[revPBE] h-InO3Y: electronic part of the relative permittivity (εel) = 4.45
[BLYP] fluorite-type F2Pb: electronic part of the relative permittivity (εel) = 3.20; vs lab value: electronic permittivity 2.9 (fluorite, approximate value)
[r2SCAN with independent particles and HSE06's gap] N2O6Sr (Pa-3), on the r2SCAN structure: electronic part of the relative permittivity (εel) = 2.69; vs lab value: electronic permittivity 2.46
[r2SCAN+D3] SeZn: electronic part of the relative permittivity (εel) = 6.39; vs lab value: electronic permittivity 6.2 (zincblende, 300 K)